Calculated properties

| Formula | Symmetry | System | Method | Remark | Result |
|---|---|---|---|---|---|
| orthorhombic C₂H₆Br₅SeTa | No. 36 | +0.8% biaxial strain in the (100) plane | mBEEF | - | hole effective mass (harmonic mean over directions) 2.768 m0 |
| monoclinic MgZnSi₂P₄O₁₆ | No. 12 | - | r²SCAN | - | hole effective mass (harmonic mean over directions) 1.658 m0 |
| Ba3As2P | P-62m | - | AM05 | - | hole effective mass (harmonic mean over directions) 0.626 m0 |
| cubic double perovskite Ba₂YNbO₆ | - | - | TPSS | doubtful | hole effective mass (harmonic mean over directions) 1.433 m0 |
| monoclinic ordered NbBr₃.₅Cl₀.₅ | No. 8 | - | r²SCAN+rVV10 | doubtful | hole effective mass (harmonic mean over directions) 4.443 m0 |
| monoclinic AlSiGe₂C₃N | No. 6 | - | TASK | - | hole effective mass (harmonic mean over directions) 0.534 m0 |
| rhombohedral AgScSeS | No. 160 | - | r²SCAN | - | hole effective mass (harmonic mean over directions) 0.325 m0 |
| RbMg4Sb3 | P4/mmm | - | LDA | - | hole effective mass (harmonic mean over directions) 0.327 m0 |
| trigonal LuAgMo₂O₈ | No. 164 | at 10 GPa | HSE06 | doubtful | hole effective mass (harmonic mean over directions) 5.060 m0 |
| orthorhombic Sr₂GeO₄ | No. 40 | - | LDA | - | hole effective mass (harmonic mean over directions) 1.017 m0 |
| monoclinic ordered CdSe₀.₇₅Te₀.₂₅ | No. 8 | +2.4% biaxial strain in the (100) plane, other dimensions held | r²SCAN | - | hole effective mass (harmonic mean over directions) 0.263 m0; ΔE vs. the undeformed cell 10.30 meV per atom; average in-plane stress (tensile positive) 2.370 GPa |
| trigonal ordered Si₀.₅Ge₀.₅C | No. 156 | at 4 GPa | mBJ | - | hole effective mass (harmonic mean over directions) 0.623 m0 |